Computed values

- Mg2O5SScW [P1, #1]: r2SCAN+D3(BJ)-ATM volume 12 A^3/atom
- cesium sodium cadmium oxide CsNaCdO2 [C2/m, #12]: r2SCAN meta-GGA mean high-frequency relative permittivity 3.721, long-wavelength refractive index n_∞ averaged over polarisation directions 1.929